Within PBEsol, Hf substituting for Zr (13-fold site) in Co2Zr3Si4 in C2/m (1 in 9) is found to have a density of states within about 0.4 eV of the Fermi level of 0.600 states/eV per atom.

Within HSE06, the (110) vanadium dioxide surface in Cmcm (14.0 Å film) is found to have an electron affinity of 3.56 eV.

A neutral vacancy on the titanium sublattice in Sr2TiTaO6 (strontium titanium tantalum oxide) in Fm-3m (40-atom cell) was studied in EV93, where its density of states within about 0.4 eV of the Fermi level equals 0.001 states/eV per atom.

Neutral oxygen at an interstitial site in In3N2P in Cc (36-atom cell) was studied in r2SCAN, where its largest shift of a host atom equals 0.395 Å.